Q: What does revPBE give for Au$_4$CaO$_8$Sr in #82?
A: The formation enthalpy is -1.0 eV atom⁻¹.

Task: estimate the PBE+rVV10L result for Pb$_4$Se$_3$SnTe$_2$ in #160 (remark: doubtful: it includes the strain energy of another functional's geometry).
Answer: formation enthalpy -0.5 eV atom⁻¹

Task: estimate the PBEsol result for CsPbBr3 in I4/mcm.
Answer: formation enthalpy -1.4 eV atom⁻¹

Q: What does PBE give for InSc$_2$ in #194?
A: The formation enthalpy is -0.4 eV atom⁻¹.